Simulation summary

Sc₂VPt₉ [P4/mmm, #123]; DFT-r2SCAN; site-resolved magnetic moment (V) 1.39 μB
RbPuV₂O₈ [C2/m, #12]; DFT-r2SCAN; site-resolved magnetic moment (Pu) 2.70 μB
CoH₂Br₂ [C2/m, #12]; r2SCAN+U+rVV10; site-resolved magnetic moment (Co) 2.67 μB; site-resolved magnetic moment (Br) 0.11 μB
V₃Cr₃Mn₂ [Pmmm, #47]; DFT-r2SCAN; site-resolved magnetic moment (Mn) 2.58 μB
triclinic EuMo₆S₈; DFT-r2SCAN; site-resolved magnetic moment (Eu) 6.64 μB
Rb₂LaZn₃F₁₂ [R-3m, #166]; DFT-r2SCAN; site-resolved magnetic moment (Zn) 0.12 μB
K3Ra2UO6 [C2/m]; r2SCAN+U; site-resolved magnetic moment (U) 0.91 μB
NiFe₃Sn₂(PO₄)₆ [R3, #146]; r2SCAN+U; site-resolved magnetic moment (Ni) -1.72 μB
ScMnRh₂ [Fm-3m, #225]; DFT-r2SCAN; site-resolved magnetic moment (Sc) -0.14 μB; site-resolved magnetic moment (Mn) 3.96 μB; site-resolved magnetic moment (Rh) 0.42 μB
CsPu₂Br₆ [P-31m, #162]; r2SCAN+U; site-resolved magnetic moment (Pu) 5.21 μB
BaBi₂US₆ [R-3, #148]; r2SCAN+rVV10; site-resolved magnetic moment (U) 1.89 μB; site-resolved magnetic moment (S) -0.02 μB
La₂Ni₄IrGe₃ [P-4m2, #115]; DFT-r2SCAN; site-resolved magnetic moment (Ir) 0.29 μB
Co₅FeO₁₂ [C2/m, #12]; r2SCAN+U+rVV10; site-resolved magnetic moment (Fe) 2.84 μB
V₄Cr₃Ni [Pmmm, #47]; DFT-r2SCAN; site-resolved magnetic moment (Ni) 0.45 μB
CePuO₅ [C2/c, #15]; r2SCAN+U; site-resolved magnetic moment (Pu) 1.81 μB
RbPuGe2Br8 [P-1]; r2SCAN+rVV10; site-resolved magnetic moment (Pu) 4.80 μB
NaBaCe₂(CO₃)₄F [P6₃/mmc, #194]; r2SCAN+U; site-resolved magnetic moment (Ce) 0.94 μB
CrNiRuRh [Pmmm, #47]; DFT-r2SCAN; site-resolved magnetic moment (Cr) -2.58 μB; site-resolved magnetic moment (Ni) 0.84 μB; site-resolved magnetic moment (Ru) 1.45 μB; site-resolved magnetic moment (Rh) 0.63 μB
Ca₃Ni₈Pt [R-3m, #166]; DFT-r2SCAN; site-resolved magnetic moment (Pt) 0.05 μB
Sr₅Pa₃O₁₂ [P-62m, #189]; DFT-r2SCAN; site-resolved magnetic moment (Pa) 0.24 μB
Co₃Ni [Pmmn, #59]; DFT-r2SCAN; site-resolved magnetic moment (Ni) 0.71 μB
Y₂MnFeCl₂ [P3m1, #156]; r2SCAN+rVV10; site-resolved magnetic moment (Mn) 2.28 μB; site-resolved magnetic moment (Fe) -1.83 μB
La₈CuMn₇O₂₄ [P4/mmm, #123]; r2SCAN+U; site-resolved magnetic moment (Cu) -0.53 μB
EuMg₂Al₂N₄ [Cm, #8]; DFT-r2SCAN; site-resolved magnetic moment (Eu) 6.76 μB